Simulation summary

amorphous Ga89In11 oxide by r2SCAN with HSE06's shift (remark: a learned potential made the glass) -> refractive index at 633 nm 1.929
amorphous In$_{2}$O$_{3}$-SnO$_{2}$-ZnO-Ga$_{2}$O$_{3}$ (26.5 mol% SnO$_{2}$, 26.5 mol% ZnO and 3.7 mol% Ga$_{2}$O$_{3}$, balance In$_{2}$O$_{3}$) by r2SCAN with HSE06's shift (remark: a learned potential made the glass) -> refractive index at 633 nm 2.137
amorphous Si46N33H21 at 2.543 g/cm³ by r2SCAN with HSE06's shift (remark: a learned potential made the glass; this method failed a lab check: refractive index) -> refractive index at 633 nm 2.602
amorphous In$_{0.41}$Ga$_{0.32}$Zn$_{0.27}$O$_{1.365}$ by r2SCAN with HSE06's shift (remark: a learned potential made the glass) -> refractive index at 633 nm 2.031
amorphous Si$_{0.31}$C$_{0.25}$H$_{0.44}$ (mass density 2.086 g cm⁻³) by r2SCAN with HSE06's shift (remark: a learned potential made the glass; this method failed a lab check: refractive index) -> refractive index at 633 nm 2.209
amorphous Sn48Ga29In23 oxide by r2SCAN with HSE06's shift (remark: a learned potential made the glass) -> refractive index at 633 nm 2.039
amorphous ZnO-Ga$_{2}$O$_{3}$-WO$_{3}$ (14.9 mol% Ga$_{2}$O$_{3}$ and 14.9 mol% WO$_{3}$, balance ZnO) by r2SCAN with HSE06's shift (remark: a learned potential made the glass) -> refractive index at 633 nm 1.994
amorphous In37Sn33Si30 oxide by r2SCAN with HSE06's shift (remark: a learned potential made the glass) -> refractive index at 633 nm 1.905
amorphous Al$_{2}$O$_{3}$-B$_{2}$O$_{3}$-SiO$_{2}$-La$_{2}$O$_{3}$ (30.3 mol% Al$_{2}$O$_{3}$, 27 mol% B$_{2}$O$_{3}$ and 6.6 mol% La$_{2}$O$_{3}$, balance SiO$_{2}$) by r2SCAN with HSE06's shift (remark: a learned potential made the glass) -> refractive index at 633 nm 1.599
amorphous Si$_{0.54}$N$_{0.4}$H$_{0.06}$ (mass density 2.490 g cm⁻³) by r2SCAN with HSE06's shift (remark: a learned potential made the glass; this method failed a lab check: refractive index) -> refractive index at 633 nm 2.755
amorphous In88Si12 oxide by r2SCAN with HSE06's shift (remark: a learned potential made the glass) -> refractive index at 633 nm 2.039
amorphous In$_{2}$O$_{3}$-Ga$_{2}$O$_{3}$-HfO$_{2}$ (23 mol% HfO$_{2}$ and 13.3 mol% Ga$_{2}$O$_{3}$, balance In$_{2}$O$_{3}$) by r2SCAN with HSE06's shift (remark: a learned potential made the glass) -> refractive index at 633 nm 2.083